Simulation summary

The etch step (*CH2)2(*O)SiF + HF(g) + NH3(g) → (*CH2)2SiF2 + *OH + NH3(g) (HF breaking the Si-O back bond, with NH3 as the proton's relay; CH2 in place of two of the site's O neighbours) on α-cristobalite SiO$_2$(101) surface with 4.9 single silanols/nm² (1.63 nm² surface cell) was studied in RPBE//r2SCAN+rVV10 (remark: not checked against measurements), where its co-adsorption energy of both molecules before reaction (negative if bound) equals -1.01 eV, its reaction energy (from the separated reactants to the separated products) equals 0.25 eV, its reaction energy (from the separated reactants to the separated products, at the best site found) equals 0.22 eV and its reaction energy (from the separated reactants to the adsorbed products, before desorption) equals 0.40 eV.

Within ωB97M-V//r2SCAN+rVV10, the etch step (*N)2(*NH)Si(NH2) + HF(g) + H2O(g) → (*N)2(*NH)SiF + H2O(g) + NH3(g) (HF replacing NH2, with H2O as the proton's relay) on β-Si3N4(0001) with 6.0 NH2 and 6.0 NH per nm² (1.50 nm² cell) (remark: not checked against measurements) is found to have a co-adsorption energy of both molecules before reaction (negative if bound) of -1.31 eV, a reaction energy (from the separated reactants to the separated products) of -0.99 eV, a reaction energy (from the separated reactants to the adsorbed products, before desorption) of -1.82 eV and a desorption energy of both gaseous products of 0.83 eV.